First-principles data

EAM (force field) run on AgAl5 (P-3m1) finished: atomic volume = 16.6 Å3/atom
PET-OMAD-S+D3(BJ) (machine-learned potential) run on In3Al3Sb2As4 (P3m1), at 1 GPa finished: atomic volume = 26.3 Å3/atom
rev-vdW-DF2 run on PbTe₂ (lead telluride) (Pa3̄) finished: atomic volume = 39.6 Å3/atom
HSEsol run on CuAlSeS (Cm) finished: atomic volume = 19.8 Å3/atom